DFT results

single Re atom on freestanding 1H-phase MoS2 monolayer with two S vacancies on opposite faces at nearest sites | rev-vdW-DF2 on r2SCAN+rVV10 geometries (remark: the same calculation in r2SCAN+rVV10 missed its lab check; a second code binds it more weakly) | binding energy (at its deepest site, against the free atom, positive if bound): 4.66 eV | energy relative to the free atom (at the transition state for passing through): -2.44 eV
free-standing defect-free graphene with one Ti adatom, at 2% biaxial tensile strain | rev-vdW-DF2 on r2SCAN+rVV10 geometries (remark: the same calculation in r2SCAN+rVV10 missed its lab check) | binding energy (at its deepest site, against the free atom, positive if bound): 1.98 eV | energy relative to the free atom (at the transition state for passing through): 4.16 eV